Simulation summary

RPBE predicts that Cl-doped Σ3 (111)[1-10] symmetric tilt grain boundary in bcc Mo (1 solute atom per 0.69 nm²) (remark: only its sign in r2SCAN was checked against measurements) has a Rice-Wang change in work of separation per solute atom, solute left in its as-cleaved position (negative if embrittling) of -3.97 eV.

DFT-PBEsol gives P-for-Si substitution at the coherent TiSi2(C54)(001)/O-terminated SiO2(α-quartz)(0001) interface (solute density one per 0.59 nm², 1:1 coincidence cell, 0.1° rotation, SiO2 strained by -2.9% and -3.4%, cell setting with a shortest and c longest) (remark: the same calculation in r2SCAN missed its lab check; an idealized interface, with no sites tried inside the SiO2; the conductor would break within itself first; the fracture surfaces are metastable; the bare oxygen-rich face may have a lower form) a change in Griffith work of interfacial separation per solute atom (Rice-Wang, negative if embrittling), solute on the TiSi2 fracture surface of -0.27 eV.